Computed values

According to RPBE at r2SCAN's lattice, Si substituting for B neighboring a vacancy on the B sublattice (Si_{B}–V_{B}) in c-BN (Cs-symmetric defect, net charge +1) (remark: the ground state's spin is unsure) has a mean separation of the defect's silicon atom from 4 neighbouring nitrogen atoms of 1.688 Å.

At the HSE06 at r2SCAN's lattice level, Ga substituting for Al neighboring Si substituting for Al (Ga_{Al}–Si_{Al}) in AlN (charge state +1, C1 symmetry) shows a mean separation of the defect's silicon atom from 4 neighbouring nitrogen atoms of 1.774 Å.